* HfZr3Co4 (space group Pmmm): HSE12 near-Fermi-level density of states (DOS, window half-width ≈ 0.4 eV) 0.581 states/eV per atom
* Br$_{3}$PbTl(100) surface (space group Cmcm), thickness t = 8.7 Å: r2SCAN meta-GGA EA 3.02 eV
* AlMgSn$_{2}$Sr (space group I$\bar{4}$m2), bismuth dopant on a tin site, on 1 of 10 sublattice sites: rVV10 (remark: doubtful: it includes the strain energy of another functional's geometry) energy of substitution -0.01 eV
* Ge$_{2}$LaMnPd(100) surface (space group I$\bar{4}$m2), thickness t = 6.4 Å: HISS theoretical energy band gap 0.00 eV